Calculated properties

compound  symmetry  system  theory  result
AuLa3S6  P-1  (001) plane strained biaxially by -3.6%, remaining dimensions unchanged  r2SCAN  lowest optical-branch frequency at the BZ center (negative for an imaginary mode) 31.21 cm⁻¹
AlB2-type BaGa2  P6/mmm  -  PBEsol  average DOS within approximately ±0.2 eV of the Fermi level 0.680 states/eV per atom; mean Fermi speed 2.837 10⁵ m/s; direction-averaged Drude plasma frequency 2.795 eV; ab-plane unscreened plasma frequency 3.126 eV; intraband plasma frequency ωp (E ∥ c) 1.972 eV; ρ0λ averaged over transport directions 24.88 10⁻¹⁶ Ω m²
GaAuTe2  P1  (001) plane strained biaxially by +1%, remaining dimensions unchanged  r2SCAN+D3(BJ)-ATM  computed band gap 0.57 eV
ZrVSb  I4/mmm  -  PBEsol  V/N 19.0 Å3/atom